Simulation summary

Q: What does SOGGA give for In5As3S2O in Pmm2 (remark: doubtful: the cell and its end members may not have kept one structure)?
A: The alloy formation enthalpy from the Pmm2 parent compounds In5As3S3 and In5As3O3 is -6.524 meV atom⁻¹.